Computed values

Q: What does PBEsol give for ilmenite AgBiO3 ((0001) plane strained biaxially by -2.4%)?
A: The elastic strain energy is 8.858 meV per atom and the average in-plane normal stress (+ tensile, − compressive) is -4.036 GPa.

Task: estimate the r²SCAN result for W3MoO12 [Amm2] (uniaxial ε_[010] = +2.4%, ε⊥ = 0).
Answer: uniaxial stress σ (positive in tension) 8.005 GPa

Task: estimate the PBEsol result for MnZnO3 [R32] ((0001) plane strained biaxially by -1.5%).
Answer: magnetic moment 0.0 Bohr magnetons per atom

Task: estimate the PBEsol result for LaN3O9 [C2221] (remark: doubtful).
Answer: mh* (harmonic average over directions) 1.389 m_0

Q: What does optB88-vdW give for W2MoGeSi5 [Cm]?
A: The density of states within about 0.2 eV of the Fermi energy is 0.118 states/eV per atom.

Q: What does PBEsol give for Pb2TiSnO6 [Amm2]?
A: The lattice parameter a is 3.995 angstrom, the lattice parameter b is 7.966 angstrom, the c is 8.236 angstrom, the ρ_calc is 8.579 g/cm³ and the avg. NN distance rNN is 2.045 angstrom.

Q: What does PBE give for Ti2Si2N4SO [Cm] ((001) plane strained biaxially by -0.5%)?
A: The elastic strain energy is 0.726 meV per atom and the average in-plane normal stress (+ tensile, − compressive) is -1.526 GPa.

Task: estimate the PBE result for LiRh2Si2 [P4/mbm].
Answer: density of states within about 0.2 eV of the Fermi energy 0.238 states/eV per atom, Hill shear modulus 68.86 GPa, E_VRH 181.4 GPa, stiffness matrix element C11 238.1 GPa, stiffness matrix element C12 137.2 GPa and stiffness matrix element C13 94.73 GPa